DFT results

We ran a mean-field microkinetic model on optB88-vdW//rev-vdW-DF2 (worse than guessing on published processes) on thermal ALD of WSi2 on Si-terminated tetragonal WSi2(112) from WCl5, then SiH2I2 (doses: 10 Pa for 2 s then 100 Pa for 10 s, with 5 s purges) (remark: this model missed its lab check; some by-products' volatility is assumed; saturation is unsure, as dense layers rebuild the surface; no growth of WSi2; that may be false, as this functional puts deposition too far uphill) and found that its net Si growth per cycle (100 °C) is 0.00 atoms/nm², its net W growth per cycle (100 °C) is 0.00 atoms/nm², its net Si growth per cycle (400 °C) is -0.15 atoms/nm² and its net W growth per cycle (400 °C) is -0.075 atoms/nm².
We ran a mean-field microkinetic model on r2SCAN+rVV10//rev-vdW-DF2 (worse than guessing on published processes) on thermal ALD of TiSi2 on Si-terminated C54-TiSi2(111) from TiF4, then Si3H8 (doses: 10 Pa for 2 s then 100 Pa for 10 s, with 5 s purges) (remark: this model missed its lab check; some by-products' volatility is assumed; saturation is unsure, as dense layers rebuild the surface; no growth of TiSi2; that may be false, as this functional puts deposition too far uphill; not yet steady) and found that its net Si growth per cycle (100 °C) is 0.00 atoms/nm² and its net Ti growth per cycle (100 °C) is 0.00 atoms/nm².
We ran a mean-field microkinetic model on rev-vdW-DF2 (worse than guessing on published processes) on thermal ALD of TaSi2 on Si-terminated TaSi2(10-12) from TaBr5, then Si3H8 (doses: 10 Pa for 2 s then 100 Pa for 10 s, with 5 s purges) (remark: this model missed its lab check; some by-products' volatility is assumed; saturation is unsure, as dense layers rebuild the surface; no growth of TaSi2; that may be false, as this functional puts deposition too far uphill) and found that its net Si growth per cycle (100 °C) is 0.00 atoms/nm² and its net Ta growth per cycle (100 °C) is 0.00 atoms/nm².